Computed values

Within HSE, the Al2Fe3B2 (100) surface (Cmmm, no. 65) (5.8 Å film) is found to have a density of states within about 0.2 eV of the Fermi level of 0.282 states/eV per atom, a spin polarisation near the Fermi level of -3.85 % and a largest spin moment on one atom of 2.846 μB.
Within r²SCAN, the (111) surface of VCo3 (Pm-3m) (10.0 Å film) (remark: doubtful) is found to have a density of states within about 0.2 eV of the Fermi level of 0.639 states/eV per atom, a spin polarisation near the Fermi level of -77.39 % and a largest spin moment on one atom of 1.756 μB.
Ag2TlAsS4 (I222) was studied in r²SCAN, where its calculated smallest direct gap equals 1.151 eV.
The (100) surface of BaMgAg (I4/mmm) (7.1 Å film) was studied in r2SCAN+SOC, where its surface energy equals 0.5 J/m².